formula, space group, system, method, remark, result
orthorhombic Nb2TiVSi4, "Pmm2, no. 25", "+2.4% uniaxial deformation along [100], cell otherwise fixed", MACE-MPA-0 (machine-learned potential), doubtful: it relaxed to a cell whose proportions differ from the given one's by over 8%, "E_strained − E_unstrained 6.179 meV per atom; σ (uniaxial, tension positive) 5.348 GPa"
Cs2Zn2Cl3Br3, P-6m2, +2.4% biaxial strain in the (10-10) plane, PBEsol+D3(BJ), -, E_strained − E_unstrained 4.459 meV per atom; half-trace of the in-plane stress tensor (compression negative) 1.040 GPa